DFT results

* SiH3(NMe2) adsorbed on amorphous SiO2 with 4.1 F per nm², non-dissociative adsorption, θ = 0.69 nm⁻²: HSE06-D3//r2SCAN+rVV10 (remark: not checked against measurements; one small patch, and a learned potential made the glass; the surface is metastable, as it has a lower form) adsorbate binding energy Eb (more negative = stronger binding) -0.63 eV